Computed values

1. vacant O site with H and F introduced, near the interface of amorphous HfO2 on amorphous SiO2, at a depth of 1.2 Å in amorphous HfO2 from interface 1: HSE06 (remark: one site in one model; a nearby site is lower; a lower state of another sort isn't counted; a lower structure may be missing; not checked against measurements) passivation reaction energy (negative if exothermic) exchanging atoms with H2 molecules and F2 molecules (Fermi level at mid-gap of amorphous HfO2) -4.87 eV, passivation reaction energy (negative if exothermic) from HF (Fermi level at mid-gap of amorphous HfO2) -1.96 eV
2. vacant O site with H and F introduced, near the interface of amorphous SiO2 on amorphous InGaZnO4, at a depth of 1.2 Å in amorphous InGaZnO4 from interface 2: HSE06 (remark: one site in one model; includes a wider rearrangement of the stack; a lower structure may be missing; not checked against measurements) passivation reaction energy (negative if exothermic) exchanging atoms with H2 molecules and F2 molecules (Fermi level at mid-gap of amorphous InGaZnO4) -5.25 eV, passivation reaction energy (negative if exothermic) from HF (Fermi level at mid-gap of amorphous InGaZnO4) -2.34 eV